Calculated properties

With PET-OMat-S (machine-learned potential), we obtain for Pd4Ni4Si3Ge (I4mm) a formation energy per atom of -0.60 eV/atom. With r²SCAN+SOC, we obtain for Nb2Mo3 (R-3m) (remark: doubtful: it includes the strain energy of another functional's geometry) a formation energy per atom of -0.12 eV/atom.